orthorhombic Fe5Pt4Ni intermetallic [Pmmm, no. 47] by v2-sregTM → calculated band gap 0.00 eV
triclinic C2H6N10S2 [P-1, no. 2], under biaxial strain of +0.5% in the (001) plane by rVV10 → energy relative to the unstrained structure 0.077 meV/atom, mean in-plane stress σ∥ (positive = tensile) 0.207 GPa
tetragonal B4P3As [I-42m, no. 121], uniaxial strain ∥ [001]: -3%, transverse dimensions constant by DFT-HSE06 → calculated minimum vertical band gap 1.618 eV
FeInO4 [P21/c], on the lattice of RuInO4 by DFT-HSE06 → total magnetic moment per atom 0.50 μB/atom
tetragonal In2BAl2N5 [I-4m2, no. 119] by vdW-DF-cx → calculated minimum vertical band gap 1.180 eV
monoclinic SrHg2Sn2 intermetallic [P2_1/m, no. 11] by DFT-r2SCAN → compression modulus 43 GPa
monoclinic Nb3W6Mo2 intermetallic [C2/m, no. 12], lattice parameters set to V3W6Mo2 values by DFT-r2SCAN → average DOS within approximately ±0.4 eV of the Fermi level 0.407 states/eV per atom
rhombohedral magnesium vanadium bromide (MgVBr6) [R-3, no. 148] by PBEsol+DMFT → max. long-lived d moment (PM state) 1.214 μB, maximum short-time (τ = 0) d-shell moment 1.885 μB, ratio of the quasiparticle effective mass to the band mass 2.418
SrCaGeO4 [Cmcm] by DFT-HSE06 → calculated minimum vertical band gap 4.719 eV
tetragonal Sc2VAsO8 [I-4, no. 82] by CHGNet 0.3.0 (machine-learned potential) → atomic volume 10.7 A^3/atom
NbCo6Al5 [Cmmm] by DFT-PBEsol → E_f -0.54 eV/atom
monoclinic In2B2PAs3 [Cm, no. 8] by DFT-HSE06 → calculated minimum vertical band gap 0.448 eV
monoclinic Au4AgSn intermetallic [C2/m, no. 12] by PET-MAD-S 1.6 (machine-learned potential) (remark: without LO-TO splitting) → highest phonon wavenumber at q = 0 (without LO–TO splitting) 138 cm^-1
monoclinic Fe2Mn intermetallic [C2/m, no. 12], -1.5% [010] uniaxial strain by HSE03 → calculated band gap 0.00 eV
La2V2B3 [C2/m] by DFT-r2SCAN → E_f -0.12 eV/atom
tetragonal TaFeGa5 intermetallic [P4/mmm, no. 123], -2.25% (001) biaxial strain, out-of-plane dimension fixed by PET-OMat-S (machine-learned potential) → energy relative to the unstrained structure 13.23 meV/atom, mean in-plane stress σ∥ (positive = tensile) -6.358 GPa